At the r²SCAN level, SrZn<sub>5</sub> in Cmcm shows a nearest neighbours (Zn–Zn) of 2.53 Å and a nearest neighbours (Sr–Zn) of 3.28 Å.